GGA-PBEsol run on SnGe6Si (space group Cm), -3% biaxial strain in the (001) plane finished: density of states within about 0.2 eV of the Fermi level = 0.061 states/eV per atom, energy relative to the unstrained cell = 19.06 meV/atom, mean in-plane stress, positive in tension = -4.341 GPa
LDA run on TaNbAsP (space group Imm2) finished: density of states within about 0.2 eV of the Fermi level = 0.162 states/eV per atom
GGA-PBEsol run on hexagonal molybdenum phosphide, uniaxial [11-20] strain of +3.6% finished: density of states within about 0.2 eV of the Fermi level = 0.430 states/eV per atom, mean Fermi velocity = 5.762 10⁵ m/s, energy relative to the unstrained cell = 15.35 meV/atom, uniaxial stress, positive in tension = 9.123 GPa
GGA-PBEsol run on monoclinic Ti4AlSi3 (space group Pm), biaxial ε∥ = -1.6%, (010) plane finished: density of states within about 0.2 eV of the Fermi level = 0.517 states/eV per atom, energy relative to the unstrained cell = 6.575 meV/atom, mean in-plane stress, positive in tension = -4.317 GPa